Simulation summary

ordered Na0.75Li0.25ReO4 (space group #2) was studied in DD-r2SCANH with spin-orbit coupling, where its calculated VBM–CBM gap equals 8.51 eV.

Ba3Cl2O5Sc2 (space group #139) was studied in HSE06 hybrid DFT, where its calculated VBM–CBM gap equals 5.20 eV.

Within r2SCANh, KNaO (space group P4/nmm) is found to have a calculated VBM–CBM gap of 3.84 eV.

ordered SiSe0.5S1.5 (space group #5) was studied in DD-r2SCANH with spin-orbit coupling, where its calculated VBM–CBM gap equals 4.42 eV.

Within r2SCAN meta-GGA, NaPS3 (space group #20) is found to have a calculated VBM–CBM gap of 3.04 eV.

AgF9Sb (space group #1) was studied in r2SCAN+rVV10, where its calculated VBM–CBM gap equals 1.11 eV.

Sc2FeRh5B2 (space group P4/mbm) was studied in r2SCAN meta-GGA, where its calculated VBM–CBM gap equals 0.00 eV.

Within HSE06 hybrid DFT, CsRbO (space group F-43m) is found to have a calculated VBM–CBM gap of 2.70 eV.

Within HSE06 hybrid DFT, AlMg2N5Si2 (space group #9) is found to have a calculated VBM–CBM gap of 4.98 eV.

Bi2NiMnO6 (space group C2/c) was studied in r2SCAN+U, where its calculated VBM–CBM gap equals 1.35 eV.

BEu3O6 (space group #36) was studied in r2SCAN meta-GGA, where its calculated VBM–CBM gap equals 0.26 eV.

Within HSE06 hybrid DFT, Li2O6SiW (space group #146) is found to have a calculated VBM–CBM gap of 4.56 eV.

CrCl2·2H2O (space group C2/m) was studied in r2SCAN+rVV10, where its calculated VBM–CBM gap equals 1.57 eV.

Within HSE06 hybrid DFT, AsCdK (space group #194) is found to have a calculated VBM–CBM gap of 0.55 eV.

F6Li2MgSr (space group #146) was studied in HSE06 hybrid DFT, where its calculated VBM–CBM gap equals 9.49 eV.

As2Rb2S6Sn (space group #147) was studied in HSEsol, where its calculated VBM–CBM gap equals 1.91 eV.

Within r2SCAN meta-GGA, Ta5Re3Ni4 (space group P4/mmm) is found to have a calculated VBM–CBM gap of 0.00 eV.

Within DD-r2SCANH with spin-orbit coupling, Cs3SbF6 (space group R3) is found to have a calculated VBM–CBM gap of 8.14 eV.

calcite-type aluminum orthoborate was studied in HSE06 hybrid DFT, where its calculated VBM–CBM gap equals 7.96 eV.

Within DFT (PBE), Ga2Gd (space group #194) is found to have a calculated VBM–CBM gap of 0.00 eV.

AgBr3Na2 (space group #164) was studied in DD-RSH-CAM with spin-orbit coupling, where its calculated VBM–CBM gap equals 4.88 eV.

Within r2SCAN meta-GGA, Fe4PdRh3 (space group #229) is found to have a calculated VBM–CBM gap of 0.00 eV.

Al4CoPr (space group #51) was studied in DFT (PBE) (remark: 4f levels left out), where its calculated VBM–CBM gap equals 0.00 eV.

GeK2O2S (space group #12) was studied in HSE06 hybrid DFT, where its calculated VBM–CBM gap equals 4.27 eV.

Within GW (G₀W₀@r2SCAN), BLiO8S2 (space group #5) is found to have a calculated VBM–CBM gap of 10.68 eV.

B5CK (space group #99) was studied in r2SCAN meta-GGA, where its calculated VBM–CBM gap equals 1.11 eV.

LiAgO (space group Cmme) was studied in r2SCAN meta-GGA, where its calculated VBM–CBM gap equals 1.31 eV.

Within HSE06 hybrid DFT, AgMn2InTe4 (space group I-42m) is found to have a calculated VBM–CBM gap of 2.11 eV.

Within DFT (PBE), sodium sulfate (space group #121) is found to have a calculated VBM–CBM gap of 4.78 eV.

lithium aluminum disulfide (space group #33) was studied in DD-r2SCANH, where its calculated VBM–CBM gap equals 6.35 eV.

LaLuS3 (space group #63) was studied in HSE06 hybrid DFT, where its calculated VBM–CBM gap equals 1.54 eV.

Measurements on CdF2 (cubic fluorite, Fm-3m) find a band gap of 8.0 eV. cadmium fluoride (space group #166) was studied in r2SCAN+rVV10, where its calculated VBM–CBM gap equals 3.51 eV.